Calculated properties

Calculations on a neutral silicon-on-germanium antisite in GeSi$_{11}$ (space group R3, No. 146) (48-atom simulation cell) with GW (G₀W₀@HSE06) yield a calculated max. energy gap near E$_{F}$ of 1.042 eV and a calculated energy gap between occupied and unoccupied states of 1.042 eV.
Calculations on Sb substituting for Te (site 1 of 4) in TaMoSe2Te2 (space group P3m1) (1 in 12) with hybrid DFT (HSE06) yield a density of states within about 0.4 eV of the Fermi energy of 0.310 states/eV per atom and a spin polarisation of the electronic states near the Fermi level of -25.85 %.
With DFT (PBEsol), we obtain for PbHgGe$_{4}$Se$_{4}$Te$_{2}$ (space group Cm, No. 8) a cell volume per atom of 24.4 Å3/atom.
With DFT-LDA, we obtain for a (111)-cut slab of MnCs$_{2}$Br$_{6}$ (slab thickness of about 12 Å, indexed in the ordered cell, Cs atoms nearest the surface replaced with Tl) an ionization energy of 6.54 eV.
Calculations on Ga$_{3}$Ni$_{2}$Co$_{2}$Hf (space group P$\bar{4}$m2, No. 115) with MS2 yield a density of states within about 0.4 eV of the Fermi energy of 0.674 states/eV per atom.
With DFT (PBEsol), we obtain for a neutral Rh vacancy in Mg3TiRh4 (space group P4/mmm) (32-atom cell) a density of states within about 0.4 eV of the Fermi energy of 0.409 states/eV per atom.
With r²SCAN+D3(BJ), we obtain for a 2D slab of V$_{3}$WSe$_{8}$ (space group Cm, No. 8) (2-layer) an E$_{vac}$ − E$_{F}$ of 5.60 eV.
Calculations on the Al$_{2}$Ga$_{2}$NP$_{3}$ (11$\bar{2}$0) surface (space group P3m1, No. 156) (slab thickness = 7.3 Å) with hybrid DFT (HSE06) yield a calculated bandgap of 2.44 eV.